{"formula": "hydroxylated α-Al2O3(1-102), with 4.1 terminal OH and 4.1 bridging OH per nm²", "case": "recoil ejection of OH from the surface, kick along the outward normal to the group OH as a whole, which has 1 O-Al bond to the surface and whose O lies 0.75 Å below the highest atom, 1.22 nm² cell at 0 K, one trajectory after a recoil of 6.946 eV", "xc": "r2SCAN molecular dynamics", "spin magnetic moment within the atom-centered spheres of the OH at 6.26 fs into the trajectory [μ_B]": 0.00, "spin magnetic moment within the atom-centered spheres of the OH at 13.44 fs into the trajectory [μ_B]": 0.00, "spin magnetic moment within the atom-centered spheres of the OH at 21.89 fs into the trajectory [μ_B]": 0.00, "spin magnetic moment within the atom-centered spheres of the OH at 30.89 fs into the trajectory [μ_B]": 0.00, "spin magnetic moment within the atom-centered spheres of the OH at 42.89 fs into the trajectory [μ_B]": 0.38}
{"formula": "orthorhombic TiSi2", "sg": "Cmcm, orthorhombic", "case": "F interstitial, additional low-energy F_i geometry, neighbours Si ×1 and Ti ×2, nearest pristine-lattice Si site at 1.18 Å", "xc": "r²SCAN", "energy quantum of the softest of the three localised fluorine vibrations with the host held fixed [meV]": 26, "F LVM energy (middle of 3 modes, fixed host) [meV]": 47, "highest vibrational mode energy ħω of F (host atoms fixed) [meV]": 69}
{"formula": "bare Rh(111) surface", "case": "C atom (in CO; bonded to O, and to 3 Rh of the surface) of the adsorbed product of the step W(CO)5* → W(CO)4* + CO* (earlier: W(CO)6 dissociates at its bond to CO), at a coverage of 1.01/nm²", "xc": "r2SCAN ΔSCF on r2SCAN+rVV10 geometries", "remark": "its lab check passed, but had no case like this; the product may have lower forms", "EB(C 1s) (EF = 0, calibrated to one experimental line) [eV]": 285.23}
{"formula": "t-phase HfO2 (space group P42/nmc) with 12.5 cation% Ti", "case": "in-plane cell vectors of the polar phase's (001) plane scaled by -2% biaxial strain, own orientation of lowest energy, one special quasi-random Hf28Ti4O64 cell", "xc": "r2SCAN+rVV10", "remark": "the tetragonal cell is distorted, and is tetragonal only on average", "Ti effective coordination number": 4.8, "average bond length lav of Ti [angstrom]": 1.906, "Hf effective coordination number": 6.4, "average bond length lav of Hf [angstrom]": 2.111, "O effective coordination number": 3.1, "average bond length lav of O [angstrom]": 2.081}
{"formula": "GaP", "case": "Na substitutional on Ga, charge state -2", "xc": "r²SCAN", "Na–P interatomic distance (4 closest P neighbours) [angstrom]": 2.55, "spring constant along the Na–P axis for each of the 4 nearest P atoms [eV/Å²]": 4.6}
{"formula": "gaseous VO2(OH)", "case": "name: hydroxodioxovanadium", "xc": "ωB97M-V//ωB97X-D3(BJ)", "remark": "not checked against measurements; the double hybrid and the other functionals disagree", "ionization energy without geometry relaxation [eV]": 11.28, "adiabatic ionisation energy [eV]": 10.67}
{"formula": "gas-phase reaction Al2(CH3CH2CH2CH2)2(CH3)4 → 2 Al(CH3CH2CH2CH2)(CH3)2", "xc": "CCSD(T)//PBE0-D3(BJ)", "remark": "not checked against measurements", "Δ_dissH(298 K) [kJ mol⁻¹]": 83.3}
{"formula": "α-cristobalite SiO2(101) with 4.9 single silanols per nm²", "case": "etch step (*O)3GeF + H2O(g) → (*O)2GeF(OH) + *OH (H2O breaking the Ge-O back bond; Ge in place of the reacting Si atom), 1.63 nm² cell", "xc": "HSE06-D3(BJ)//r2SCAN+rVV10", "theoretical energy gap Eg of the thin slab with its surface states prior to the reaction [eV]": 7.53, "vacuum-referenced highest occupied eigenvalue of the slab prior to the step [eV]": -9.20, "LUMO level of the slab before the etch step (E_vac = 0) [eV]": -1.67, "theoretical thin-slab band gap including surface states at the transition state [eV]": 7.26, "theoretical thin-slab band gap including surface states with the products adsorbed [eV]": 7.28}
{"formula": "isolated neutral B–Re atom pair", "case": "b = 0 trajectory on the lowest electronic state found, as a function of relative translational energy", "xc": "scalar-relativistic Hartree-Fock", "remark": "not checked against measurements", "distance of closest approach r0 at E = 1000 eV [angstrom]": 0.4175, "distance of closest approach r0 at E = 3000 eV [angstrom]": 0.2724}
{"formula": "organosilicate glass (SiCOH) with two methyl groups to three Si (modelled as Si27C18O45H54)", "case": "reaction Si-O + H2S → Si-SH + H-O of one molecule with one Si-O bond, at one 1.64 Å bond picked for a low product, with the attacked Si bonded to 3 O and 1 C, and the leaving O to 2 Si at an angle of 134° to the bond", "xc": "transition-state theory on r2SCAN+rVV10", "remark": "not checked against measurements; the glass is a bond-switching model; rough, as the saddle's unstable mode wasn't resolved; no tunnelling or back reaction", "log₁₀ A (pre-exponential factor A in s⁻¹, with zero-point correction, 25 °C)": 11.4, "log10(k/s⁻¹) at 400 °C, with the molecule already next to the bond": -4.0, "log₁₀ A (pre-exponential factor A in s⁻¹, with zero-point correction, 400 °C)": 11.1, "log10(k/s⁻¹) at 900 °C, with the molecule already next to the bond": 2.4, "log₁₀ A (pre-exponential factor A in s⁻¹, with zero-point correction, 900 °C)": 11.0}
{"formula": "interstitial hydrogen in amorphous gallium zinc oxide (Ga:Zn = 2:1)", "case": "168-atom cell, configuration 3, Fermi energy at the conduction band edge, ½H2 reference", "xc": "HSE06 (relaxed in HSE06)", "remark": "a learned potential made the glass; not checked against measurements; includes a lasting rearrangement of the glass", "formation energy at the energetically preferred site for a hydroxyl beside a pair of trapped electrons, net charge -1 [eV]": -0.11}
{"formula": "amorphous In-Ga-Zn oxide (In:Ga:Zn = 1:2:1)", "case": "O atom (bonded to 1 In, 1 Ga and 1 Zn; 2.87 Å from the defect) at an O vacancy (charge 0; the missing O was bonded to 3 Ga; nearest metals Ga at 1.6 Å, Ga at 1.6 Å, Ga at 2.4 Å, Ga at 3.2 Å and Zn at 3.4 Å)", "xc": "HSE06 on r2SCAN geometries", "remark": "such values missed their lab check; a learned potential made the glass", "C_Q(¹⁷O) [MHz]": 4.89}
{"formula": "β-Si3N4", "sg": "P63/m", "case": "vacancy of Si, net spin 1 μB at charge -3 and 0 μB at charge -4", "xc": "HISS", "remark": "an unsure charge correction; such barriers missed their lab check, and real ones can be far lower", "classical electron trapping barrier from configuration-coordinate potential energy curves, defect charge -3 before capture [eV]": 0.77, "activation barrier for capture of an electron at charge -3, Marcus model [eV]": 0.88, "non-radiative hole-capture barrier by Marcus theory, starting from charge state -4 [eV]": 2.31}
{"formula": "In2O3(s)", "sg": "Ia-3", "case": "etch reaction 1/2 In2O3(s) + 3 HCl(g) + 2 CH3CN(g) → InCl3(CH3CN)2(g) + 1.5 H2O(g)", "xc": "rev-vdW-DF2//r2SCAN+rVV10", "remark": "only r2SCAN+rVV10 has a lab check's verdict", "overall reaction energy per atom removed [eV]": -1.57}
{"formula": "Al(CH3CH(CH2)CH3)2Cl adsorbed on Al/Sc-terminated Al3Sc(111)", "xc": "detailed balance with unit sticking on rev-vdW-DF2", "remark": "this method missed its lab check on binding energies", "log₁₀ of the desorption rate coefficient in s⁻¹ at 200 °C": -1.0, "log₁₀ of the desorption rate coefficient in s⁻¹ at 300 °C": 2.5, "log₁₀ of the desorption rate coefficient in s⁻¹ at 400 °C": 4.9}
{"formula": "SiH3Cl adsorbed on Si-terminated TiSi(210) (axes b < c < a)", "xc": "detailed balance with unit sticking on RPBE//rev-vdW-DF2", "remark": "the same calculation in rev-vdW-DF2 missed its lab check on binding energies", "log₁₀ of the desorption rate coefficient in s⁻¹ at 200 °C": 11.9, "log₁₀ of the desorption rate coefficient in s⁻¹ at 300 °C": 12.8, "log₁₀ of the desorption rate coefficient in s⁻¹ at 400 °C": 13.3}